Computed values

* ZrBr (space group R-3m): r²SCAN+rVV10//rev-vdW-DF2 (remark: not checked against measurements; its phonons are doubtful) harmonic free energy of formation at 200 °C (from solid Zr and Br2 gas at 1 bar) -1.116 eV/atom, harmonic free energy of formation at 300 °C (from solid Zr and Br2 gas at 1 bar) -1.071 eV/atom, harmonic free energy of formation at 400 °C (from solid Zr and Br2 gas at 1 bar) -1.027 eV/atom
* molybdenum triiodide (space group P6₃/mcm): r²SCAN+rVV10//rev-vdW-DF2 (remark: not checked against measurements; has imaginary modes; open d shells are described poorly without a U) harmonic free energy of formation at 200 °C (from solid Mo and I2 gas at 1 bar) -0.382 eV/atom, harmonic free energy of formation at 300 °C (from solid Mo and I2 gas at 1 bar) -0.325 eV/atom, harmonic free energy of formation at 400 °C (from solid Mo and I2 gas at 1 bar) -0.269 eV/atom